Simulation summary

Formula; Space group; Method; Remark; Energy relative to the composition-weighted average of Cd₂SeTe and Cd₂STe in their I-42d forms [meV per atom]
Cd₄SeSTe₂; I-4, No. 82; WC; doubtful: it includes the strain energy of another functional's geometry; 0.643